Calculated properties

Within DFT-r2SCAN, an additional Br atom in a-Ta₂N (energetically preferred site, mean of the cells) (remark: a most stable site has a host atom moved to another place, and a lower one may have been missed; a learned potential made the glass) is found to have a distance from Br to the nearest host atom of 2.58 Å and a first-shell coordination number of Br of 7.